First-principles data

ruthenium vanadium oxide Ru2VO7 (space group P-1) / r2SCAN+rVV10 / net magnetization 0.0 μB/atom
AgCuO2 (space group C2/m) / DFT-HSE06 / net magnetization 0.0 μB/atom